{"formula": "N dangling bond (two Si back-bonds) carrying added H in the interface region of Si3N4 on polar Al0.25Ga0.75N", "case": "depth 4.6 Å in a-Si3N4 from interface 2 with the N face (000-1) of Al0.25Ga0.75N", "xc": "DFT (r2SCAN)", "remark": "one site in one model; a lower structure may be missing; not checked against measurements", "energy gained by binding H, relative to interstitial H 5.7 Å into a-Si3N4, for EF at the Al0.25Ga0.75N valence-band edge [eV]": 0.62, "EB for H relative to H_i 5.7 Å into a-Si3N4 (EF at Al0.25Ga0.75N midgap, EB > 0 bound) [eV]": 1.69}